Simulation summary

SrNiO3(001) slab (Pnma), 5.3 Å thin film | DFT (PBEsol) | electron affinity: 5.1 eV
SrScSb(100) slab (P4/nmm), 6.8 Å thin film | MGGAC | electron affinity: 3.4 eV